Simulation summary

Calculations on RhTi₂(0 0 1) surface (No. 139) (4.8 Å film) with r2SCAN-L yield a density of states within about 0.2 eV of the Fermi level of 1.625 states/eV per atom. Calculations on scandium oxychloride (No. 59) with HSE06+D3 yield a calculated band gap of 6.0 eV.